Simulation summary

a freestanding MgO thin film with (110) surfaces and 10 cation layers derived from the Fm-3m rocksalt structure (2×2 cell, with 1 × (O replaced by 2 Cl) on each face per 50 Å² cell) was studied in r²SCAN+rVV10 (remark: not checked against measurements), where its ⟨M–Cl⟩ bond length of 2-coordinated surface Cl atoms equals 2.38 Å, its average net atomic charge (Bader) of surface chlorine with 2 cation neighbors equals -0.85 e, its ⟨M–Cl⟩ bond length of 3-coordinated surface Cl atoms equals 2.49 Å, its average net atomic charge (Bader) of surface chlorine with 3 cation neighbors equals -0.86 e, its ⟨M–O⟩ bond length of 4-coordinated surface O atoms equals 1.97 Å and its average net atomic charge (Bader) of surface oxygen with 4 cation neighbors equals -1.63 e.